DFT results

transition-state theory on ωB97M-V//r2SCAN+rVV10 gives the reaction BuSH → SBu* + H* (by S-H scission, opening one of the surface's Si-O bonds; BuSH = butanethiol) on dried a-SiO$_2$ with strained, exposed Si sites and 1.4 free OH/nm² (1.45 nm² supercell, gas pressure 10 Pa) (remark: r2SCAN+rVV10 missed its lab check on sticking probabilities; one patch of a glass that a learned potential made; the slab has a lower form) a Arrhenius activation energy of the reaction from the adsorbed state (250 °C) of 0.56 eV, a log10 of the rate constant of the reaction from the adsorbed state in s⁻¹ (250 °C) of 7.5, a log10 of the reverse rate constant in s⁻¹ (250 °C) of 0.1 and a log10 of the forward rate per site in s⁻¹, ignoring the reverse reaction (250 °C) of 3.7.